First-principles data

[GGA-PBEsol] ZnInGaO4 (space group R3m), Be on Zn's site, ordered model, neutral: distance from Be to O (the nearest O) = 1.72 Å, stretching force constant between Be and O (the nearest O) = 2.1 eV/Å², distance from Be to O (the 2nd to 4th nearest O) = 1.75 Å, stretching force constant between Be and O (the 2nd to 4th nearest O) = 1.1 eV/Å², distance from Be to O (the 5th nearest O) = 2.76 Å, stretching force constant between Be and O (the 5th nearest O) = -0.9 eV/Å²
[r²SCAN] wurtzite BeO (space group P63mc): distance from Be to O (the 3 nearest O) = 1.64 Å, stretching force constant between Be and O (the 3 nearest O) = 5.0 eV/Å², distance from Be to O (the 4th nearest O) = 1.65 Å, stretching force constant between Be and O (the 4th nearest O) = 4.6 eV/Å²
[HSE] α-Al2O3 (space group R-3c), Be(Al) defect, q = +3, with off-site relaxation of the beryllium atom: distance from Be to O (the nearest O among the neighbors of Be and of its starting site) = 1.56 Å, stretching force constant between Be and O (the nearest O among the neighbors of Be and of its starting site) = 10.6 eV/Å², distance from Be to O (the 2nd nearest O among the neighbors of Be and of its starting site) = 1.58 Å, stretching force constant between Be and O (the 2nd nearest O among the neighbors of Be and of its starting site) = 9.2 eV/Å², distance from Be to O (the 3rd nearest O among the neighbors of Be and of its starting site) = 1.65 Å, stretching force constant between Be and O (the 3rd nearest O among the neighbors of Be and of its starting site) = 4.9 eV/Å²
[GGA-PBEsol] bixbyite In2O3 (space group Ia-3), Be(In) defect, In site with C2 symmetry, charge state -1, Be relaxed off-site: distance from Be to O (the nearest O among the neighbors of Be and of its starting site) = 1.61 Å, stretching force constant between Be and O (the nearest O among the neighbors of Be and of its starting site) = 7.2 eV/Å², distance from Be to O (the 2nd nearest O among the neighbors of Be and of its starting site) = 1.63 Å, stretching force constant between Be and O (the 2nd nearest O among the neighbors of Be and of its starting site) = 6.0 eV/Å², distance from Be to O (the 3rd nearest O among the neighbors of Be and of its starting site) = 1.66 Å, stretching force constant between Be and O (the 3rd nearest O among the neighbors of Be and of its starting site) = 4.2 eV/Å²